Calculated properties

surface reaction N2H4* + O* ⟶ NH2NH* + OH* on the Mo(111) slab by harmonic transition-state theory on RPBE//rev-vdW-DF2 -> log10 of the forward rate constant in s⁻¹ (200 °C, per site at unit coverages) 13.0, log10 of the forward rate constant in s⁻¹ (300 °C, per site at unit coverages) 13.1, log10 of the forward rate constant in s⁻¹ (400 °C, per site at unit coverages) 13.1, log10 of the backward rate constant in s⁻¹ (300 °C, per site at unit coverages) 6.8
the reaction Al(CH3)3F* + RuF4* → Al(CH3)2F* + Ru(CH3)F4* on Ru(0001) by harmonic transition-state theory on r2SCAN+rVV10//rev-vdW-DF2 (remark: the same calculation in rev-vdW-DF2 missed its lab check on barriers; a bond is so stretched that an adsorbate may be little more than its pieces; a pose with a barely broken bond is lower; the path may not begin at the reactant's pose; only an estimate, as no saddle converged; a reactant or product has no intact minimum; further bonds break past the saddle) -> log10 of the forward rate constant in s⁻¹ (200 °C, per site at unit coverages) -3.5, log10 of the forward rate constant in s⁻¹ (300 °C, per site at unit coverages) -0.7, log10 of the forward rate constant in s⁻¹ (400 °C, per site at unit coverages) 1.2
elementary step TaNBr2* → TaNBr* + Br* on the N-terminated (10-11) surface of ε-phase TaN by harmonic transition-state theory on RPBE//rev-vdW-DF2 -> log10 of the forward rate constant in s⁻¹ (200 °C) 8.3, log10 of the forward rate constant in s⁻¹ (300 °C) 9.0, log10 of the forward rate constant in s⁻¹ (400 °C) 9.5, log10 of the backward rate constant in s⁻¹ (300 °C, per site at unit coverages) 7.7
Br atom transfer from adsorbed SiBrCH3 to the Si-terminated C54-TiSi2(111) surface, leaving SiCH3* by harmonic transition-state theory on RPBE//rev-vdW-DF2 -> log10 of the forward rate constant in s⁻¹ (200 °C) 9.6, log10 of the forward rate constant in s⁻¹ (300 °C) 10.2, log10 of the forward rate constant in s⁻¹ (400 °C) 10.6, log10 of the backward rate constant in s⁻¹ (300 °C, per site at unit coverages) 10.6
reaction Rh(cod)(Cp)* → Rh(cyclo[CH2CH2CHCHCH2CHCHCH])(Cp)* + H* on Rh(111) precovered with 3.8 NH per nm², 1.57 nm² cell, cod: 1,5-cyclooctadiene by harmonic transition-state theory on RPBE//rev-vdW-DF2 (remark: may be too fast, as any rise to the separated fragments isn't counted; the reactant is unbound in this method, so this means little) -> log10 of the forward rate constant in s⁻¹ (200 °C) 2.8, log10 of the forward rate constant in s⁻¹ (300 °C) 4.7, log10 of the forward rate constant in s⁻¹ (400 °C) 6.0
the reaction CH3I* → CH3* + I* on Si-terminated Mo3Si(110) by harmonic transition-state theory on rev-vdW-DF2 (remark: this method missed its lab check on barriers) -> log10 of the forward rate constant in s⁻¹ (200 °C) 5.1, log10 of the forward rate constant in s⁻¹ (300 °C) 6.4, log10 of the forward rate constant in s⁻¹ (400 °C) 7.3, log10 of the backward rate constant in s⁻¹ (300 °C, per site at unit coverages) -4.2, log10 of the reaction probability per collision from the gas (300 °C) -2.6
WCl* → W* + Cl* on W(110) by harmonic transition-state theory on r2SCAN+rVV10//rev-vdW-DF2 (remark: the same calculation in rev-vdW-DF2 missed its lab check on barriers) -> log10 of the forward rate constant in s⁻¹ (200 °C) 6.6, log10 of the forward rate constant in s⁻¹ (300 °C) 7.6, log10 of the forward rate constant in s⁻¹ (400 °C) 8.3, log10 of the backward rate constant in s⁻¹ (300 °C, per site at unit coverages) 7.9
reaction Ir(C2H4)2(acac)* → Ir(C2H4)(acac)* + C2H4* on Ir(111), acac: acetylacetonate by harmonic transition-state theory on optB88-vdW//rev-vdW-DF2 (remark: the same calculation in rev-vdW-DF2 missed its lab check on barriers; it probably has a faster way to split; DFT didn't follow the whole path) -> log10 of the forward rate constant in s⁻¹ (200 °C) 8.2, log10 of the forward rate constant in s⁻¹ (300 °C) 9.0, log10 of the forward rate constant in s⁻¹ (400 °C) 9.6, log10 of the backward rate constant in s⁻¹ (300 °C, per site at unit coverages) 1.9, log10 of the reaction probability per collision from the gas (300 °C) 0.0
reaction Ni(dmap)* → Ni(CH3N(CH3)CH2C(CH3)O)* + H* on Ni/Si-terminated NiSi(111), dmap: 1-dimethylamino-2-propoxide by harmonic transition-state theory on optB88-vdW//rev-vdW-DF2 (remark: the same calculation in rev-vdW-DF2 missed its lab check on barriers; the barrier may be too low, as DFT didn't follow the whole path) -> log10 of the forward rate constant in s⁻¹ (200 °C) -4.7, log10 of the forward rate constant in s⁻¹ (300 °C) -1.6, log10 of the forward rate constant in s⁻¹ (400 °C) 0.7, log10 of the backward rate constant in s⁻¹ (300 °C, per site at unit coverages) 0.7
the reaction H2O* + I* → HI* + OH* on Si-terminated IrSi(011) (axes b < a < c) by harmonic transition-state theory on rev-vdW-DF2 (remark: this method missed its lab check on barriers; a lower minimum lies just before the saddle; probably too high; no saddle, and the path may rise further) -> log10 of the forward rate constant in s⁻¹ (200 °C, per site at unit coverages) 9.7, log10 of the forward rate constant in s⁻¹ (300 °C, per site at unit coverages) 10.4, log10 of the forward rate constant in s⁻¹ (400 °C, per site at unit coverages) 11.0
*Si3H8 → *SiH3SiHSiH3 + *H on NiSi2(111) (Si-terminated) by harmonic transition-state theory on r2SCAN+rVV10//rev-vdW-DF2 (remark: the same calculation in rev-vdW-DF2 missed its lab check on barriers) -> log10 of the forward rate constant in s⁻¹ (200 °C) 7.7, log10 of the forward rate constant in s⁻¹ (300 °C) 8.5, log10 of the forward rate constant in s⁻¹ (400 °C) 9.1, log10 of the backward rate constant in s⁻¹ (300 °C, per site at unit coverages) 0.1, log10 of the reaction probability per collision from the gas (300 °C) -3.9
SiBr3* → SiBr2* + Br* on the Si-terminated (10-11) surface of hexagonal MoSi2 by harmonic transition-state theory on optB88-vdW//rev-vdW-DF2 (remark: the same calculation in rev-vdW-DF2 missed its lab check on barriers; the surface itself rearranges) -> log10 of the forward rate constant in s⁻¹ (200 °C) 11.5, log10 of the forward rate constant in s⁻¹ (300 °C) 11.7, log10 of the forward rate constant in s⁻¹ (400 °C) 11.9, log10 of the backward rate constant in s⁻¹ (300 °C, per site at unit coverages) 3.9